Simulation summary

| Compound | Space group | Case | Functional | Remark | Result |
|---|---|---|---|---|---|
| La1 O6 Y3 | C2, No. 5 | oxygen vacancy (V_O), 4c site (0.11, 0.4, 0.7), most favorable growth conditions for this defect | r2SCAN with HSE06 band edges | further charges may be stable | formation energy with Fermi level at valence band top (charge +2) -6.31 eV; formation energy with Fermi level at valence band top (charge +1) -3.33 eV; formation energy with Fermi level at valence band top (charge 0) 0.74 eV |
| Ag1 Cu1 Ge1 Se3 | Cc, No. 9 | copper-on-germanium antisite (Cu_Ge), optimal growth conditions for forming the defect | r2SCAN with HSE06 band edges | further charges may be stable | formation energy with Fermi level at valence band top (charge -1) 1.25 eV; formation energy with Fermi level at valence band top (charge -2) 2.14 eV |
| Cs2NaErCl6 | Fm-3m | Er vacancy, in the growth that favours it most | r2SCAN+rVV10 with HSE06 band edges | further charges may be stable | formation energy with Fermi level at valence band top (charge -3) 11.77 eV |
| stannite Cu₂ZnSiTe₄ | I4̄2m, No. 121 | substitutional aluminum on the silicon site (Al_Si), optimal growth conditions for forming the defect | r2SCAN+rVV10 with HSE06 band edges | - | formation energy with Fermi level at valence band top (charge 0) 0.43 eV; formation energy with Fermi level at valence band top (charge -1) 0.47 eV |
| O3 Sr2 Zn1 | Pnma, No. 62 | native strontium interstitial (Srᵢ), optimal growth conditions for forming the defect | r2SCAN with HSE06 band edges | further charges may be stable | formation energy with Fermi level at valence band top (charge +2) -0.04 eV; formation energy with Fermi level at valence band top (charge +1) 4.14 eV; formation energy with Fermi level at valence band top (charge 0) 8.41 eV |
| Mg2BrCl3 | R-3m | S on Cl's site, in the growth that favours it most | r2SCAN+rVV10 with HSE06 band edges | - | formation energy with Fermi level at valence band top (charge +2) 0.38 eV; formation energy with Fermi level at valence band top (charge +1) 0.67 eV; formation energy with Fermi level at valence band top (charge 0) 1.75 eV; formation energy with Fermi level at valence band top (charge -1) 4.31 eV |
| Cu2 S4 Sn1 Zn1 | Pmn2₁, No. 31 | substitutional lithium on the zinc site (Li_Zn), optimal growth conditions for forming the defect | r2SCAN with HSE06 band edges | - | formation energy with Fermi level at valence band top (charge 0) 0.73 eV; formation energy with Fermi level at valence band top (charge -1) 0.80 eV |
| Cd4 S3 Se1 | R3m, No. 160 | substitutional lithium on the cadmium site (Li_Cd), 3a (0, 0, 0.75), allowed μi giving the lowest defect ΔHf | r2SCAN+rVV10 with HSE06 band edges | - | formation energy with Fermi level at valence band top (charge +1) 1.33 eV; formation energy with Fermi level at valence band top (charge 0) 1.06 eV; formation energy with Fermi level at valence band top (charge -1) 1.20 eV |